Calculated properties

Al5P4As in Cm, no. 8, neutral phosphorus antisite on the aluminum site (next to 2 As and 2 P), supercell size: 30 atoms, reference: pure elements / SCAN (remark: doubtful: it includes the strain energy of another functional's geometry) / E_f: 3.33 eV
As4S3Se3, neutral vacancy on the sulfur sublattice (site 2 of 3) in a sheet, 30-atom host supercell / PBE (remark: doubtful) / CBM depth below vacuum: 4.39 eV
CdZnSSe in Cm, no. 8, thallium dopant on a cadmium site (next to 4 Se), doped with 25% thallium, biaxially strained by +1.5% in the ordered crystal's own (11-20) plane / LDA / lattice parameter a: 7.008 Å / b-axis lattice constant: 3.865 Å / cell length c: 13.46 Å / mean distance between the dopant and its 4 nearest neighbours: 2.908 Å / relative change in volume per atom: -1.577 %
MgZnI4 in P2/m / r2SCAN+D3(BJ) / lattice parameter a: 6.848 Å / b-axis lattice constant: 4.086 Å / cell length c: 7.105 Å / mass density: 4.989 g/cm³ / mean nearest-neighbour distance: 2.865 Å / conventional unit-cell parameter β: 90.08 deg
Ga2NP in P3m1, neutral N vacancy, 36-atom cell / PBE / near-Fermi-level density of states (DOS, window half-width ≈ 0.4 eV): 0.141 states/eV per atom
CGeSi4 in Imm2, no. 44 / PBE (remark: doubtful) / near-Fermi-level density of states (DOS, window half-width ≈ 0.2 eV): 0.070 states/eV per atom
θ-tantalum(III) nitride in P-6m2, no. 187, (11-20) face, 5.9-Å-thick slab / PBE / mean nearest-neighbour distance: 2.117 Å / vertical distance between the film's topmost and bottommost nuclei: 4.207 Å / smallest interatomic separation: 2.060 Å
In2GaP2As in Imm2, no. 44, (010) face, 6.1-Å-thick slab / LDA / VBM depth below vacuum: 5.14 eV
RbLiCu2Te2 in P-3m1, no. 164, neutral vacancy on the copper sublattice, supercell size: 24 atoms, reference: pure elements / PBE / E_f: -0.20 eV
MoSeTe in P-3m1, no. 164, sheet, layer count 1 / RPBE (remark: doubtful) / CBM depth below vacuum: 3.28 eV
Al3PAs2 in Cc, no. 9, (010) face, 11.9-Å-thick slab / PBEsol / surface formation energy: 0.90 J/m^2
Zn4Te2SeS in P-42m, no. 111 / HSE06@PBE / calculated largest gap near E_F: 1.856 eV / calculated energy gap between occupied and unoccupied states: 1.856 eV